Simulation summary

[r²SCAN] CrMn₂Se₃S (Cm): sulfur 3p occupation number per atom = 4.8, centre of gravity of the occupied S 3p states with respect to the Fermi energy = -3.58 eV